First-principles data

When a ruthenium-for-gallium substitution in GaN (charge 0, spin 1/2, about Cs symmetry, nucleus: Ga with 4 N at 1.94 to 1.95 Å, 3.24 Å from the atom with the most spin, mean of 2 alike) is calculated with r2SCAN on HSE06 geometries (remark: the isotropic part lacks core polarization; in a test radical the isotropic part was over 25% off the all-electron value), the isotropic hyperfine parameter a(⁶⁹Ga) is 70.9 MHz and the anisotropic part (A∥ − a_iso)/2 of the ⁶⁹Ga hyperfine interaction is 2.56 MHz.